Within r2SCAN+rVV10, the polar Pca2₁ phase of ZrO<sub>2</sub> with 18.8 cat.% Dy and compensating vacancies on 4.69% of O sites (stress-free, one quasi-random Zr26Dy6O61 cell) (remark: the polar phase is strongly distorted; a more distorted form of the stress-free polar phase is lower) is found to have an average Bader charge per Dy atom of 2.19 e, an average Bader charge per Zr atom of 2.68 e and an average Bader charge per O atom of -1.36 e.